HgGeSe [P3m1, No. 156] was studied in r²SCAN+rVV10, where its reflectance at 589 nm equals 48.24 %, its refractive index n (λ = 589 nm) equals 4.456, its extinction coefficient at 589 nm equals 2.161, its refractive index n (λ = 193 nm) equals 0.761 and its extinction coefficient at 193 nm equals 1.970.